crystal	space group	functional	remark	ΔE_f [eV atom⁻¹]
Cs2TcBr6	Fm-3m	r2SCAN+SOC	doubtful: it includes the strain energy of another functional's geometry	-1.3
intermetallic MgTaNi2	P4/mmm	PET-OMat-S (machine-learned potential)	-	-0.2